Simulation summary

At the LAK ΔSCF on r²SCAN geometries level, a Ga atom (neighbours O at 1.86, 1.86 and 1.89 Å; H at 1.57 Å; nearest metal In at 2.97 Å; 1.57 Å from the defect) at an O vacancy holding one H (charge +1; as H on metal; the missing O was bonded to 2 In and 1 Ga; nearest metals Ga at 1.7 Å, In at 2.1 Å, Zn at 3.3 Å, In at 3.4 Å and In at 3.6 Å) in InGaZnO4 (amorphous, low density, 4.75 g/cm³) (remark: not checked against measurements; a learned potential made the glass; includes a lasting rearrangement of the glass; without the cell's charged background, about 0.2 eV higher per unit of positive charge) shows a core-level Ga 2p binding-energy shift (relative to its element's mean in the defect-free film) of -0.09 eV.
According to r²SCAN ΔSCF, a random atom in a-Ga2O3 (non-defective) (remark: not checked against measurements; a learned potential made the glass) has a core-level Ga 2p binding-energy shift (relative to its element's mean in the defect-free film, mean over 8 sites) of 0.06 eV, a core-level Ga 2p binding-energy shift (relative to its element's mean in the defect-free film, lowest of 8 sites) of -0.20 eV, a core-level Ga 2p binding-energy shift (relative to its element's mean in the defect-free film, highest of 8 sites) of 0.29 eV, a scatter (1σ) of the core-level Ga 2p binding-energy shift (over 8 sites) of 0.17 eV, a core-level Ga 2p binding-energy shift (relative to its element's mean in the defect-free film, mean over the 4 sites where it's bonded to 4 O) of 0.18 eV and a core-level Ga 2p binding-energy shift (relative to its element's mean in the defect-free film, mean over the 3 sites where it's bonded to 5 O) of -0.05 eV.